First-principles data

| Compound | Space group | System | Theory | Remark | Result |
|---|---|---|---|---|---|
| Fe2Co2Si | No. 166 | constrained to the Fe2Co2Al lattice | HSE03 | - | density of states within about 0.2 eV of the Fermi energy 0.368 states/eV per atom; spin polarization near the Fermi level -32.40 %; maximum site-projected spin moment 3.017 μB |
| TiFe3In2 | No. 123 | - | GGA-PBEsol | doubtful | density of states within about 0.2 eV of the Fermi energy 1.230 states/eV per atom |
| ZnPtSn | No. 216 | - | HSE | - | density of states within about 0.2 eV of the Fermi energy 0.328 states/eV per atom; ⟨vF⟩ 12.79 10⁵ m/s; Hill shear modulus 26.00 GPa; Young's modulus (Voigt–Reuss–Hill average) 72.69 GPa; C11 145.1 GPa; C12 105.1 GPa |
| Sc4BSb2 | No. 139 | - | WC | - | density of states within about 0.2 eV of the Fermi energy 0.686 states/eV per atom |